{"formula": "gaseous AsClBr⁻", "case": "singlet, anion of: bromochloroarsenic", "xc": "ωB97X-D3(BJ)", "remark": "a ground state's spin is unsure", "As-Cl distance [Å]": 2.264, "As-Br distance [Å]": 2.415, "Br-As-Cl angle [degrees]": 98}
{"formula": "gaseous AsCl2I", "xc": "PBE0-D3(BJ)", "As-Cl distance (centre to ligand) [Å]": 2.172, "As-I distance (centre to ligand) [Å]": 2.548, "intrinsic atomic orbital charge on the central As [e]": 0.65, "Bader charge on the central As [e]": 1.13}
{"formula": "gaseous AsCl2(SMe)", "xc": "PBE0-D3(BJ)", "As-Cl distance (centre to ligand) [Å]": 2.190, "As-S distance (centre to ligand) [Å]": 2.209, "intrinsic atomic orbital charge on the central As [e]": 0.67, "Bader charge on the central As [e]": 1.19}